First-principles data

Q: What does r2SCAN meta-GGA give for an O atom (bonded to 3 In and 1 Ga; 3.24 Å from the defect) at interstitial H (charge -1; as a hydroxyl; nearest metals In at 2.4 Å, In at 2.5 Å, In at 2.9 Å, Ga at 2.9 Å and Ga at 3.3 Å) in amorphous multicomponent oxide with In, Ga and Zn cations in a mole ratio of 3:1:1 (remark: not checked against measurements; a learned potential made the glass; metals trap two of the electrons, and in HSE06 such forms are almost never as stable as charge +1; without the cell's charged background, about 0.2 eV higher per unit of positive charge; with the core hole its sign may differ)?
A: The initial-state contribution to the O 1s binding energy shift from the average over O atoms in the defect-free film is 0.05 eV and the initial-state O 1s core-level shift (CLS) from the same atom's binding energy in the pristine structure is -0.07 eV.

Task: estimate the r²SCAN+rVV10 on rescaled PBEsol geometries result for the (221) facet of nickel disilicide (NiSi2) (fluorite structure, unreconstructed, terrace ending in a whole Si-Ni-Si layer, vicinal to (111), second lowest-energy edge termination in PBEsol at midway chemical potentials, whose least coordinated atom is Ni with 4 neighbours, with 1 fewer Si atom per period than the crystal and its terraces would have) (remark: not checked against measurements).
Answer: workfunction 4.78 eV

Task: estimate the r²SCAN+rVV10//rev-vdW-DF2 result for NbF5 on Si-terminated NbSi2(10-12) (remark: the same calculation in rev-vdW-DF2 missed its lab check).
Answer: adsorption energy E_ads (negative = bound) -1.01 eV and E_form (ref. Nb(s), HF(g), H2(g)) -6.00 eV

Q: What does r²SCAN+rVV10//rev-vdW-DF2 give for cleavage of iodine from surface-bound SiI4, with SiI3 and I both staying adsorbed, on tetragonal MoSi2(112) terminated by silicon (remark: the same calculation in rev-vdW-DF2 missed its lab check; the saddle is mainly another motion than the bond's breaking)?
A: The transition-state energy referenced to the vapour-phase reactant is -1.21 eV.

Task: estimate the r²SCAN on r²SCAN+rVV10 geometries result for an unsupported (110) nanosheet comprising 8 cationic layers of m-ZrO2 (P21/c) (added O coverage of 1 per 39 Å² on each face, bound as peroxide) (remark: not checked against measurements).
Answer: surface energy γ (mean of both faces, relative to the crystal and free O2 at 0 K) 1.58 J m⁻², relative energy (references: bulk monoclinic P21/c and free O2, 0 K) 474.2 meV per cation, ΔE per O added as peroxide (from bare film + O2, ΔE < 0 favourable) 0.205 eV and absolute difference in E_vac between the top and bottom surfaces 0.00 eV

Q: What does RPBE ΔSCF on r²SCAN+rVV10 geometries give for a surface Rh atom (bonded to 9 Rh, and to C and Si of the adsorbate; 0.2 Å above the adsorbate-free surface's top heavy atom; one of 2 alike) beside reacted SiMe3(NHSiMe3) (split into C4H13NSi2 (on Rh) and 2 × CH3 (on Rh)) on bare Rh(111) (coverage 1.01 per nm²) (remark: its lab check passed, but had no case like this; other products may be lower)?
A: The Rh 3d5/2 core-level binding energy relative to EF (calibrated against one experimental peak) is 307.30 eV and the Rh 3d5/2 BE shift from the substrate signal is 0.08 eV.

Task: estimate the r2SCAN meta-GGA result for an O atom (bonded to 2 Ga and 1 Zn; 3.94 Å from the defect) at an O vacancy (charge 0; the missing O was bonded to 3 In and 1 Zn; nearest metals In at 1.5 Å, In at 2.0 Å, In at 2.4 Å, Zn at 2.5 Å and Zn at 3.1 Å) in amorphous-phase InGaZnO4 (remark: not checked against measurements; a learned potential made the glass; with the core hole its sign may differ).
Answer: initial-state contribution to the O 1s binding energy shift from the average over O atoms in the defect-free film -0.60 eV and initial-state O 1s core-level shift (CLS) from the same atom's binding energy in the pristine structure -0.01 eV

Q: What does rev-vdW-DF2 give for SiClI3 adsorbed on Si-terminated C54-TiSi2(111) (remark: this method missed its lab check)?
A: The adsorption energy E_ads (negative = bound) is -0.73 eV and the E_f (vs. HCl(g), SiH4(g), HI(g), H2(g)) is -3.48 eV.

Task: estimate the vdW-DF2 result for Hf(NEtMe)4 adsorbed on Ru(0001), with a quarter layer of O in hcp hollows (2×2) (molecularly adsorbed at 0.57 per nm²).
Answer: d_min(Hf_ads-O_surf) 2.17 Å

Task: estimate the transition-state theory on rev-vdW-DF2//r²SCAN+rVV10 result for MoCl5 adsorbed on a full inhibitor layer of iodoethane (bound by EtI + H* → C2H5* + HI; 4.5 per nm²) on amorphous Al2O3 with 7.2 OH/nm² (10 Pa gas pressure, 1.11 nm² cell) (remark: not checked against measurements; one patch of a glass that a learned potential made; the slab has a lower form; with estimated vibrations).
Answer: log10 of the equilibrium site occupancy (fraction of sites) by the intact molecule at 400 °C, neglecting reactions -7.9

Q: What does LAK on r²SCAN geometries give for an O atom (bonded to 2 Ga and 1 Zn at 1.81 to 1.96 Å) in non-crystalline Ga-Zn oxide of metal composition Ga:Zn = 1:1 (pristine, quenched model 2) (remark: such values missed their lab check; a learned potential made the glass)?
A: The C_Q (e²qQ/h) of ¹⁷O is 4.68 MHz.

Task: estimate the ωB97M-V//ωB97X-D3(BJ) result for the gas-phase dissociative ionization e⁻ + NiPr2 → NiPr⁺ (rearranged) + iPr + 2 e⁻ (parent molecule: diisopropylaminyl radical) (remark: not checked against measurements).
Answer: thermochemical threshold at 0 K 9.46 eV

Q: What does rev-vdW-DF2 give for one W atom on a free-standing trigonal-prismatic (1H) TaS2 monolayer missing one S atom from its upper face (transition state for permeation through the layer)?
A: The ΔE_def(sheet) is 3.65 eV.

Task: estimate the r²SCAN+rVV10 result for 2L-HfS2 (antiparallel, AbC AcB → AbC BaC sliding) (4 GPa out-of-plane compression, bottom-to-top site notation, anions capitalized) (remark: not checked against measurements).
Answer: shear DW energy (FK model) 1.147 eV/nm, tensile domain wall energy (Frenkel-Kontorova model) 1.788 eV/nm and Frenkel–Kontorova width of a tensile-type domain wall 4.60 nm

Q: What does r²SCAN-D4/SMD//B3LYP-D4 give for the cleavage of the Si–O bond by aqueous HF2⁻ in the Si(OH)3-OSi(OH)3 cluster model of SiO2 (1 further explicit water, etchant at 1 mol/L, associative path) (remark: this method missed its lab check; the change with temperature is unreliable; with so few waters the separated reactants lie too high, so the etchant seems too reactive)?
A: The log10 of the pseudo-first-order Eyring rate constant per bond in s⁻¹ at 80 °C and 1 mol/L etchant is 6.6.

Task: estimate the CCSD(T)//ωB97X-D3(BJ) result for the gas-phase dissociation LaH2(OH) → LaH2 + OH (remark: not checked against measurements).
Answer: ΔE_diss(0 K) 5.48 eV

Q: What does rev-vdW-DF2 give for the bimolecular surface reaction of Al(CH3)2 and MoOF4 adsorbates to Al(CH3)2F and MoOF3 adsorbates on the (110) face of molybdenum (remark: this method puts whole depositions too far uphill; a pose with a barely broken bond is lower)?
A: The ΔrE for separately adsorbed species is -0.99 eV.

Q: What does r²SCAN+rVV10 give for perovskite-type LaAlO3 (orthorhombic Imma film, (001) orientation, biaxial strain of +1%) (remark: not checked against measurements)?
A: The normalised weight w_O at the valence band edge is 0.96, the La contribution to the conduction band minimum is 0.88 and the O contribution to the conduction band minimum is 0.12.

Q: What does r²SCAN+rVV10//rev-vdW-DF2 give for the reaction Co(CH2CHCH2)* + O* → Co(CH2CHCH)* + OH* on the Co(0001) surface (remark: this method puts whole depositions too far uphill)?
A: The ΔrE for separately adsorbed species is -0.12 eV.

Task: estimate the ωB97M-V//ωB97X-D3(BJ) result for gaseous Mo(NtBu)Br (name: bromo(tert-butylimido)molybdenum).
Answer: Mo 5s weight in the excess-electron MO of the relaxed anion 58 %, Mo 4d weight in the excess-electron MO of the relaxed anion 37 % and r.m.s. radius of the attached electron's orbital in the geometry-optimised anion 2.1 Å

Task: estimate the PBE0-D3(BJ)//ωB97X-D3(BJ) result for the reaction OsI4(g) + e⁻ → OsI3⁺(g) + I⁻(g) + e⁻ (remark: not checked against measurements).
Answer: thermochemical threshold at 0 K 7.19 eV

Task: estimate the ωB97M-V/C-PCM//B3LYP-D4 result for the aqueous cleavage of the Ge-H bond of GeH(SiH3)F-H (a cluster model of SiGe) by HF2⁻ (3 further explicit waters, etchant at 1 mol/L, associative path) (remark: this method missed its lab check; the change with temperature is unreliable; ωB97M-V's barriers for Ge and SiGe are far above those from measured etch rates).
Answer: log10 of the pseudo-first-order Eyring rate constant per bond in s⁻¹ at 80 °C and 1 mol/L etchant -6.2

Q: What does r²SCAN+rVV10 give for SiH3(NMe2) adsorbed on Si(100)-(2×1), with one Cl on each dimer atom (molecularly adsorbed at 0.85 per nm²) (remark: not checked against measurements)?
A: The adsorption energy (negative if bound) is -0.31 eV.

Task: estimate the HSE06 hybrid DFT result for a Si atom (bonded to 4 O at 1.60 to 1.68 Å; 1.4 Å into the amorphous SiO2 from the SiO2/HfO2 interface nearest the channel's lower face) in a stack of Al-doped HfO2/SiO2/Si(001) (remark: one small model of the interface).
Answer: IAO atomic charge of silicon in the electronic ground state 1.80 e

Task: estimate the r2SCAN meta-GGA result for an O atom (bonded to 1 Ga and 3 Zn; 3.16 Å from the defect) at an O vacancy holding one H (charge +1; as H on metal; the missing O was bonded to 1 Ga and 3 Zn; nearest metals Zn at 1.8 Å, Zn at 1.9 Å, Zn at 2.3 Å, Ga at 2.8 Å and Zn at 3.3 Å) in amorphous multicomponent oxide with In, Ga and Zn cations in a mole ratio of 1:3:6 (remark: such values missed their lab check; a learned potential made the glass).
Answer: C_Q (e²qQ/h) of ¹⁷O 3.42 MHz and η (EFG) 0.78

Task: estimate the harmonic transition-state theory on r²SCAN+rVV10//rev-vdW-DF2 result for the reaction 2 NH* → NH2* + N* on Hf/N-terminated HfN(100) (remark: the same calculation in rev-vdW-DF2 missed its lab check on barriers; the program warned about an electronic state).
Answer: base-10 logarithm of the per-site reverse rate constant in s⁻¹ at 300 °C and unit coverages 10.7

Task: estimate the ωB97X-D3(BJ) result for the vapor-phase conversion of MoOF4 and CO to MoF4 and CO2 via oxygen transfer.
Answer: Hirshfeld stockholder charge on the first product's molybdenum atom 1.01 e, length of the newly formed C–O bond in the second product 1.16 Å, Mayer bond order between the newly bonded C and O atoms in the second product 2.11 and Hirshfeld charge at the C center of the second product 0.35 e

Task: estimate the r2SCAN meta-GGA result for an H atom (of a hydroxyl; nearest O at 0.991 and 1.67 Å; its O has In at 2.08 Å (which has 5 O), In at 2.13 Å (6 O)) at interstitial H (charge -1; as a hydroxyl; nearest metals Ga at 2.4 Å, In at 2.6 Å, In at 2.6 Å, In at 2.6 Å and In at 2.9 Å) in amorphous In-Ga-Zn oxide (In:Ga:Zn = 2:2:1) (remark: such values missed their lab check, which had only other elements; a learned potential made the glass; it may ionize in a larger cell; metals trap two of the electrons, and in HSE06 such forms are almost never as stable as charge +1).
Answer: nuclear quadrupole coupling constant C_Q of ²H 0.207 MHz and η (EFG) 0.06

Task: estimate the B3LYP-D4/C-PCM result for the aqueous cleavage of the Si-O bond of SiF-O at a corner of the cage Si4O6, whose other corners bear H (a cluster model of SiO2) by OH⁻ (microsolvated by 3 extra waters, 1 mol/L etchant, associative route) (remark: this method missed its lab check).
Answer: increase in Gibbs energy at 25 °C across the pair of points setting the barrier in ωB97M-V 30.6 kJ/mol

Task: estimate the DFT-LDA result for wurtzite AlN containing 8.33 at.% boron relative to total cations ((0001) film, -3% biaxial strain, one Al44B4N48 SQS) (remark: not checked against measurements).
Answer: unit-cell dimension a 2.954 Å and unit-cell dimension along the c axis 4.961 Å

Task: estimate the RPBE//r²SCAN+rVV10 result for the reaction O-ZnEt* + H2O → O-Zn(OH)* + C2H6 (co-reactant's ligand exchange; following O-H* + ZnEt2 → O-ZnEt* + C2H6; the grafted Zn is bonded to one O and one OH of the surface) on hydroxylated wurtzite ZnO(0001) (5.6 bridging OH nm⁻²) (periodic surface cell, 1.08 nm²) (remark: r2SCAN+rVV10 missed its lab check on barriers; the barrier may be largely the molecule's release from another site; the polar slab has an unscreened field).
Answer: transition-state energy relative to the adsorbed state 1.28 eV, apparent activation energy (TS relative to the separated reactants) 0.52 eV and barrier for the back reaction of the adsorbed products 1.12 eV

Q: What does PBEsol on HSE06 geometries give for the model's 8 Ga atoms bonded to five O in the β-Ga2O3 in a stack of a-SiO2/(001) β-Ga2O3 heterostructure (remark: atoms' shifts narrowly missed their lab check; one small model of the interface)?
A: The mean initial-state Ga 2p binding-energy shift (relative to the mean line inside the β-Ga2O3) is 0.30 eV, the lowest initial-state Ga 2p binding-energy shift (relative to the mean line inside the β-Ga2O3) is 0.00 eV and the highest initial-state Ga 2p binding-energy shift (relative to the mean line inside the β-Ga2O3) is 0.71 eV.